Simulation summary

crystal, case, method, remark, result
amorphous InGaZnO_x (In/Ga/Zn molar ratio 4/1/1), "In atom (with a share of the trapped electrons; neighbours O at 2.19, 2.21, 2.24, 2.30 and 2.42 Å; nearest metal In at 2.86 Å; 2.58 Å from the defect) at an O vacancy holding one H (charge -1; as H on metal; the missing O was bonded to 3 In; nearest metals In at 1.4 Å, In at 2.2 Å, In at 2.6 Å, In at 3.6 Å and Ga at 3.8 Å)", HSE06 ΔSCF on r2SCAN geometries, "not checked against measurements; a learned potential made the glass; metals trap two of the electrons, and in HSE06 such forms are almost never as stable as charge +1; includes a lasting rearrangement of the glass; without the cell's charged background, about 0.2 eV higher per unit of positive charge", ΔEB(In 3d) with respect to the pristine-film In average -0.25 eV
amorphous In2O3, "In atom (neighbours O at 2.08, 2.08, 2.12, 2.18 and 2.18 Å; nearest metal In at 3.24 Å; 2.55 Å from the defect) at interstitial H (charge +1; as a hydroxyl; nearest metals In at 2.5 Å, In at 2.6 Å, In at 2.7 Å, In at 2.8 Å and In at 3.0 Å)", LAK ΔSCF on r2SCAN geometries, "not checked against measurements; a learned potential made the glass; without the cell's charged background, about 0.2 eV higher per unit of positive charge", ΔEB(In 3d) with respect to the pristine-film In average 0.29 eV
In-Ga-O in the amorphous phase (In:Ga at. ratio 2:1), "In atom (with a share of the trapped electrons; neighbours O at 2.05, 2.20, 2.28 and 2.52 Å; nearest metal In at 2.97 Å; 1.61 Å from the defect) at an O vacancy with one H 4.1 Å away (charge -1; as H on metal; the missing O was bonded to 1 In and 2 Ga; the metals nearest to the vacant site are In at 1.6 Å, In at 1.6 Å, In at 2.9 Å, In at 3.2 Å and Ga at 3.5 Å)", HSE06 ΔSCF on r2SCAN geometries, "not checked against measurements; a learned potential made the glass; metals trap two of the electrons, and in HSE06 such forms are almost never as stable as charge +1; without the cell's charged background, about 0.2 eV higher per unit of positive charge", ΔEB(In 3d) with respect to the pristine-film In average -0.24 eV
amorphous In-Ga-Zn oxide (In:Ga:Zn = 2:3:1), "In atom (with a share of the trapped electrons; neighbours O at 2.14, 2.19 and 2.23 Å; nearest metal Ga at 2.99 Å; 1.63 Å from the defect) at an O vacancy (charge 0; the missing O was bonded to 1 In and 2 Ga; nearest metals In at 1.6 Å, Ga at 1.8 Å, Ga at 2.1 Å, In at 2.9 Å and In at 3.6 Å)", HSE06 ΔSCF on r2SCAN geometries, not checked against measurements; a learned potential made the glass, ΔEB(In 3d) with respect to the pristine-film In average -0.88 eV
In-Zn-O in the amorphous phase (In:Zn at. ratio 2:1), "In atom (with a share of the trapped electrons; neighbours O at 2.18, 2.19, 2.24 and 2.33 Å; nearest metal In at 3.14 Å; 2.86 Å from the defect) at interstitial H (charge -1; as a hydroxyl; nearest metals Zn at 2.3 Å, In at 2.5 Å, In at 2.7 Å, In at 2.8 Å and In at 2.9 Å)", r2SCAN ΔSCF, "not checked against measurements; a learned potential made the glass; it may ionize in a larger cell; metals trap two of the electrons, and in HSE06 such forms are almost never as stable as charge +1; without the cell's charged background, about 0.2 eV higher per unit of positive charge", ΔEB(In 3d) with respect to the pristine-film In average -0.13 eV
In-Zn-O in the amorphous phase (In:Zn at. ratio 1:2), metal with a share of the trapped electrons at an O vacancy holding one H (charge -1; with two electrons trapped on metals), r2SCAN ΔSCF, "not checked against measurements; a learned potential made the glass; without the cell's charged background, about 0.2 eV higher per unit of positive charge; most sites may ionize in a larger cell; some sites include a lasting rearrangement of the glass; most sites are probably less stable than at charge +1", "In 3d binding energy minus its mean value in the defect-free film (averaged over 21 In sites) -0.45 eV; lowest In 3d binding energy shift among 21 In sites with respect to the In average in the defect-free film -0.78 eV; highest indium 3d binding-energy shift among the 21 sites occupied by indium, with that element's mean in the defect-free film taken as zero 0.00 eV; site-averaged In 3d CLS in 3-fold oxygen coordination (6 sites, site BE minus mean In BE in the defect-free film) -0.44 eV; site-averaged In 3d CLS in 4-fold oxygen coordination (10 sites, site BE minus mean In BE in the defect-free film) -0.49 eV; Zn 2p binding energy minus its mean value in the defect-free film (averaged over 19 Zn sites) 0.01 eV"
In-Zn-O in the amorphous phase (In:Zn at. ratio 5:1), "In atom (neighbours O at 2.03, 2.06, 2.12, 2.23 and 2.40 Å; nearest metal In at 3.27 Å; 2.74 Å from the defect) at interstitial H (charge +1; as a hydroxyl; nearest metals In at 2.5 Å, In at 2.6 Å, In at 2.7 Å, In at 2.8 Å and In at 3.2 Å)", r2SCAN ΔSCF, "not checked against measurements; a learned potential made the glass; without the cell's charged background, about 0.2 eV higher per unit of positive charge", ΔEB(In 3d) with respect to the pristine-film In average 0.40 eV